Calculated properties

hybrid DFT (HSE06) gives triclinic Sn₆MgZnO₈ (P1, triclinic) (remark: doubtful: it includes the strain energy of another functional's geometry) a ΔH_mix relative to Sn₃ZnO₄ (P1̄) and Sn₃MgO₄ (P1̄) of -0.418 meV per atom.